DFT results

harmonic transition-state theory on RPBE//rev-vdW-DF2 run on the reaction SiH4* → SiH3* + H* on Si-terminated NiSi2(111) precovered with 13.0 Ni per nm², 1.15 nm² cell finished: 200 °C forward rate constant, log10(k/s⁻¹) = 12.0, 300 °C forward rate constant, log10(k/s⁻¹) = 12.2, 400 °C forward rate constant, log10(k/s⁻¹) = 12.3, lg(k_rev/s⁻¹) at 300 °C, site-normalised, unit coverages = 9.9, log10 of the reactive sticking probability at 300 °C = 0.0
harmonic transition-state theory on r2SCAN+rVV10//rev-vdW-DF2 run on adsorbed C2H5 splitting into adsorbed CH3 and CH2 on tetragonal MoSi2(110) with Mo/Si termination (remark: the same calculation in rev-vdW-DF2 missed its lab check on barriers) finished: 200 °C forward rate constant, log10(k/s⁻¹) = -2.9, 300 °C forward rate constant, log10(k/s⁻¹) = -0.1, 400 °C forward rate constant, log10(k/s⁻¹) = 1.8, lg(k_rev/s⁻¹) at 300 °C, site-normalised, unit coverages = -2.0
harmonic transition-state theory on r2SCAN+rVV10//rev-vdW-DF2 run on reaction IrCl3* → IrCl2* + Cl* on Si-terminated IrSi(011) (axes b < a < c) precovered with 19.1 Ir per nm², 1.57 nm² of surface per periodic cell (remark: the same calculation in rev-vdW-DF2 missed its lab check on clean surfaces' barriers; the surface itself rearranges; an adsorbed state may be short-lived; it may split as it lands; may be too fast, as any rise to the separated fragments isn't counted) finished: 200 °C forward rate constant, log10(k/s⁻¹) = 12.2, 300 °C forward rate constant, log10(k/s⁻¹) = 12.2, 400 °C forward rate constant, log10(k/s⁻¹) = 12.3
harmonic transition-state theory on RPBE//rev-vdW-DF2 run on reaction Ni(tmeda)Cl* → Ni(tmeda)* + Cl* on Ni/Si-terminated NiSi(010) (axes b < a < c), tmeda: tetramethylethylenediamine (remark: may include a sideways shift of the top layer, which this method favours; only an estimate, as no saddle converged) finished: 200 °C forward rate constant, log10(k/s⁻¹) = 11.8, 300 °C forward rate constant, log10(k/s⁻¹) = 11.9, 400 °C forward rate constant, log10(k/s⁻¹) = 12.0, lg(k_rev/s⁻¹) at 300 °C, site-normalised, unit coverages = 9.2
harmonic transition-state theory on rev-vdW-DF2 run on reaction Ru(CH3)Cp(CO)2* → Ru(CH3)(CO)2* + (Cp)* on Ru(0001) precovered with 7.5 NH per nm², 1.59 nm² of surface per periodic cell (remark: this method missed its lab check on clean surfaces' barriers; the layer has a lower arrangement that the search missed; DFT didn't follow the whole path; an earlier saddle may be higher; may be too fast, as any rise to the separated fragments isn't counted) finished: 200 °C forward rate constant, log10(k/s⁻¹) = -4.5, 300 °C forward rate constant, log10(k/s⁻¹) = -1.5, 400 °C forward rate constant, log10(k/s⁻¹) = 0.7, log10 of the reactive sticking coefficient at 300 °C, neglecting site blocking by the layer = -1.7
harmonic transition-state theory on optB88-vdW//rev-vdW-DF2 run on surface reaction CH2NH2* → CH2* + NH2* over Al-terminated D0_23-ZrAl3(110) (remark: the same calculation in rev-vdW-DF2 missed its lab check on barriers) finished: 200 °C forward rate constant, log10(k/s⁻¹) = -0.5, 300 °C forward rate constant, log10(k/s⁻¹) = 2.1, 400 °C forward rate constant, log10(k/s⁻¹) = 4.0, lg(k_rev/s⁻¹) at 300 °C, site-normalised, unit coverages = -9.9
harmonic transition-state theory on RPBE//rev-vdW-DF2 run on reaction CuH* → Cu* + H* on Al/Cu-terminated η2-CuAl(001) (axes b < c < a) finished: 200 °C forward rate constant, log10(k/s⁻¹) = 2.6, 300 °C forward rate constant, log10(k/s⁻¹) = 4.5, 400 °C forward rate constant, log10(k/s⁻¹) = 5.9, lg(k_rev/s⁻¹) at 300 °C, site-normalised, unit coverages = 8.9
harmonic transition-state theory on rev-vdW-DF2 run on reaction Rh(EtCp)(cod)* + O* → Rh(cyclo[CCH2CH2CHCHCH2CH2CH])(EtCp)* + OH* on Rh(211) precovered with 7.9 O per nm², 1.78 nm² cell, cod: 1,5-cyclooctadiene (remark: this method missed its lab check on clean surfaces' barriers; the layer rearranges into a higher form than its reference, and a lower one may exist; the barrier may be too high, as the path starts above the reactants' lowest state; the surface itself rearranges; may be too fast, as any rise to the separated fragments isn't counted) finished: log10 of the forward reaction rate per site in s⁻¹ at unit coverages and 200 °C = -4.0, log10 of the forward reaction rate per site in s⁻¹ at unit coverages and 300 °C = -1.0, log10 of the forward reaction rate per site in s⁻¹ at unit coverages and 400 °C = 1.0